Reacted acetic acid (split into C2H3O2 (on Hf) and H (on O)) on bare amorphous HfO2 (coverage 0.84 per nm²) was studied in r2SCAN on r2SCAN+rVV10 geometries (remark: one small patch, and a learned potential made the glass; other products may be lower), where its ΔE_vac relative to the adsorbate-free surface equals -0.22 eV. The adsorbed product of the step O-H* + Si2Cl6 → O-Si(SiCl3)Cl2* + HCl (SiCl3 = trichlorosilyl) on hydroxylated anatase TiO2(001) surface (4.7 terminal OH/nm²) (coverage 0.78 per nm²) was studied in r2SCAN on r2SCAN+rVV10 geometries (remark: the real surface's full reconstruction is left out; the product may have lower forms), where its ΔE_vac relative to the adsorbate-free surface equals 0.31 eV. The adsorbed product of the step O-SiH(NMe2)2* + O3 → O-SiH(NMe2)(NMeCH2-OOOH)* (earlier: SiH(NMe2)3 binds at O-H and loses NMe2 as HNMe2) on α-cristobalite SiO2 (101) with silanol number α_OH = 4.9 nm⁻² (single silanols) (coverage 0.61 per nm²) was studied in r2SCAN on r2SCAN+rVV10 geometries (remark: the product may have lower forms), where its ΔE_vac relative to the adsorbate-free surface equals -0.54 eV. Intact adsorbed W(CO)6 on hydroxylated monoclinic ZrO2 (-111) facet with 4.5 μ-OH groups per nm² (coverage 0.75 per nm²) was studied in r2SCAN on r2SCAN+rVV10 geometries, where its ΔE_vac relative to the adsorbate-free surface equals -0.22 eV.